Computed values

hydrogenated amorphous carbon (a-C:H) with 36% H (modelled as C96H54), one CH4 molecule
functional: r2SCAN+rVV10
remark: not checked against measurements; the glass is a bond-switching model; in some cells a lower path may be missing
median permeation barrier over 5 cells (highest point on the lowest-barrier path through the glass, relative to the free gas): 2.41 eV
median ZPE-corrected permeation barrier over 5 cells, from the free gas to the highest point of the easiest path through the amorphous network: 2.57 eV
median diffusion barrier over 5 cells (highest point on the lowest-barrier path through the glass, relative to the lowest-energy site): 2.56 eV
ZPVE-corrected diffusion energy barrier (top of the easiest percolation path through the glass, lowest-energy site taken as zero, median over 5 cells): 2.69 eV

amorphous multicomponent oxide with In, Ga and Zn cations in a mole ratio of 3:1:1, O atom (bonded to 3 In and 1 Zn; 3.28 Å from the defect) at an O vacancy holding one H (charge +1; as H on metal; the missing O was bonded to 3 In; nearest metals In at 2.0 Å, In at 2.1 Å, In at 2.2 Å, In at 3.2 Å and Ga at 3.6 Å)
functional: r²SCAN
remark: not checked against measurements; a learned potential made the glass; without the cell's charged background, about 0.2 eV higher per unit of positive charge; with the core hole its sign may differ
initial-state O 1s binding energy relative to the average for oxygen in the defect-free film: 0.52 eV
initial-state ΔBE(O 1s) vs. the same atom without the defect: 0.05 eV

Al(CH3CH(CH2)CH3)2(N(CH3)2) adsorbed on Al/Sc-terminated Al3Sc(111)
functional: rev-vdW-DF2
shortest aluminum-aluminum bond from adsorbate to surface: 2.94 Å
smallest bond length between Al of the adsorbate and Sc of the surface: 3.12 Å
smallest bond length between N of the adsorbate and Sc of the surface: 2.29 Å
r_max(Al–C), adsorbate-internal bonds: 2.03 Å
d_C–C of the adsorbed species: 1.53 Å
internal Al-N bond length of the adsorbate: 1.97 Å

gas-phase dissociative ionization e⁻ + ZnEtBr → ZnEt + Br⁺ + 2 e⁻
functional: r2SCAN-D4//ωB97X-D3(BJ)
remark: not checked against measurements
thermodynamic threshold (T = 0 K): 15.89 eV

single Al atom on freestanding pristine monolayer InSe
functional: rev-vdW-DF2 on r2SCAN+rVV10 geometries
remark: not checked against measurements
penetration barrier through the sheet from the landing site: 0.92 eV

a-In-Zn-O (cation ratio In:Zn = 1:3), O atom (bonded to 1 In and 2 Zn; to 2 In and 2 Zn without the defect; 1.74 Å from the defect) at an O vacancy (charge +2; the missing O was bonded to 1 In and 3 Zn; nearest metals Zn at 1.7 Å, In at 2.0 Å, Zn at 2.6 Å, Zn at 3.1 Å and Zn at 3.2 Å)
functional: LAK on r2SCAN geometries
remark: such values missed their lab check; a learned potential made the glass
¹⁷O C_Q: 4.52 MHz

single ruthenium solute atom on a substitutional site 5.2 Å below the (110) surface of rhodium
functional: BEEF-vdW on rescaled rev-vdW-DF2 geometries
remark: the same calculation in rev-vdW-DF2 missed its lab check on pure metals
reaction energy ΔE for host + Ru(s) → Ru-substituted host + Rh(s): 0.04 eV

amorphous multicomponent oxide with In, Ga and Zn cations in a mole ratio of 1:3:2, O atom (bonded to 2 In, 1 Ga and 1 Zn at 1.85 to 2.32 Å), quenched sample no. 7, free of defects
functional: r2SCAN with semicore states
remark: such values missed their lab check; a learned potential made the glass
¹⁷O C_Q: -2.78 MHz